Calculated properties

With RPBE, we obtain for diffusion of the pair of substitutional Cl and a vacancy on Cu sites along the (101)[010] symmetric tilt grain boundary in θ-CuAl2 (remark: not checked against measurements; the defect's lowest form includes an antisite, and might come apart; a lower structure of the clean boundary exists) a segregation energy of the defect from the CuAl2 lattice interior (negative = trapped at the boundary) of -1.18 eV.